With GGA-PBEsol, we obtain for the band of the Si-O stretch of OH bonded to Mo and Si (mixed with the Si-O stretch of OH bonded to Si; one mode per cell) at the reacting site before the step O-H* + O-MoOCl3* → (O)2MoOCl2* + HCl (earlier: MoOCl4 binds at O-H and loses Cl as HCl) on amorphous SiO2 with 4.1 OH per nm² (1.5 nm² cell) (remark: such values missed their lab check in r2SCAN+rVV10; one small patch, and a learned potential made the glass) a harmonic wavenumber of 879 cm-1.
Calculations on the band of the antisymmetric N-H stretch of hydrogen-bonded NH2 bonded to Si (one mode per cell) at the reacting site before the step N-H* + Hf(NMe2)4 → N-Hf(NMe2)3* + HNMe2 on amorphous Si3N4 at surface coverages of 4.3 nm⁻² for NH2 and 4.3 nm⁻² for NH (1.2 nm² surface cell) with rev-vdW-DF2 (remark: such values missed their lab check in r2SCAN+rVV10; one small patch, and a learned potential made the glass) yield a harmonic wavenumber of 3533 cm-1.
With r2SCAN meta-GGA, we obtain for B on Ga's site next to interstitial F in wurtzite GaN (P63mc) (charge -1, C3v symmetry, local vibrational mode: the 6th highest of 7, 2-fold degenerate, in a phonon gap) (remark: its lab check passed, but had no case like this) a harmonic wavenumber of 460 cm-1 and a harmonic wavenumber (¹⁰B in place of ¹¹B at the defect's B) of 464 cm-1.
Calculations on the band of the antisymmetric Hf-O stretch of O bonded to three Hf (mixed with the skeletal bend at Hf bonded to two Cl and four O; Hf-O stretch of O bonded to two Hf; one mode per cell) at the reacting site after the step O-H* + O-HfCl3* → (O)2HfCl2* + HCl (earlier: HfCl4 binds at O-H and loses Cl as HCl) on amorphous HfO2 with 6.7 OH per nm² (1.2 nm² cell) with r2SCAN+rVV10 (remark: such values missed their lab check in r2SCAN+rVV10; one small patch, and a learned potential made the glass; the product may have lower forms) yield a harmonic wavenumber of 742 cm-1 and a harmonic wavenumber with D in place of H of 743 cm-1.
With GGA-PBEsol, we obtain for the band of the rock of CH3 bonded to Si (the highest in wavenumber of 3 such; 3 modes per cell) at the reacting site after the step SiMe3(NMe2) → SiMe3* + NMe2* on Ru(0001) surface with a (2×2) overlayer of O in hcp hollows at 0.25 ML coverage (1.0 nm² surface cell) (remark: such values missed their lab check in r2SCAN+rVV10; the product may have lower forms) a harmonic wavenumber (intensity-weighted mean) of 822 cm-1.
With r2SCAN+rVV10, we obtain for a loss peak (mostly the Ge-H stretch of GeH bonded to Ge and two Si) in the infrared difference spectrum (after less before, reacting groups only, field normal to the surface, 20 cm-1 line width) of the step Br* + H* → HBr(g) (at two bonded surface atoms (Ge-Br and Ge-H)) on otherwise H-terminated Si(110) (1.3 nm² surface cell) (remark: the product may have lower forms) a harmonic wavenumber of 2075 cm-1.